DFT results

interstitial oxygen near the interface between amorphous Al₂O₃ and monolayer MoS₂, in amorphous Al₂O₃, 5.5 Å away from interface 1, relaxed coordination 2 × Al + 1 × O in charge state +1 and 3 × Al in charge state -2 | TASK (remark: one site in one model; a metastable level in HSE06; the glass itself may hold the carrier; not converged with the cell's size; its depth differs with its charge; the same calculation in HSE06 missed its lab check) | ε(-1/-2) − E_VBM (monolayer MoS₂) 0.62 eV